Computed values

| Crystal | System | Theory | Remark | Result |
|---|---|---|---|---|
| InGaZnO4 in the amorphous phase | O atom (bonded to 2 In, 1 Ga and 1 Zn; 3.68 Å from the defect) at interstitial H (charge -1; as H on metal; nearest metals Zn at 1.7 Å, Ga at 1.8 Å, Zn at 2.7 Å, Ga at 2.9 Å and Zn at 3.0 Å) | DFT (r2SCAN) | such values missed their lab check; a learned potential made the glass; usually not the lowest form at this charge | ¹⁷O quadrupolar coupling constant C_Q 3.42 MHz; electric-field-gradient (EFG) asymmetry η 0.39 |
| amorphous multicomponent oxide with In, Ga and Zn cations in a mole ratio of 3:1:1 | O atom (bonded to 2 In, 1 Ga and 1 Zn; 2.77 Å from the defect) at interstitial H (charge -1; as a hydroxyl; nearest metals In at 2.7 Å, In at 2.8 Å, In at 2.9 Å, Ga at 2.9 Å and Zn at 3.1 Å) | HSE06 on r2SCAN geometries | such values missed their lab check; a learned potential made the glass; it may ionize in a larger cell; metals trap two of the electrons, and in HSE06 such forms are almost never as stable as charge +1; includes a lasting rearrangement of the glass | ¹⁷O quadrupolar coupling constant C_Q -2.79 MHz |
| amorphous multicomponent oxide with In, Ga and Zn cations in a mole ratio of 1:3:2 | O atom (bonded to 2 Ga and 2 Zn at 1.94 to 2.10 Å), defect-free, quenched sample 3 | DFT (r2SCAN) | such values missed their lab check; a learned potential made the glass | ¹⁷O quadrupolar coupling constant C_Q 3.06 MHz; electric-field-gradient (EFG) asymmetry η 0.82 |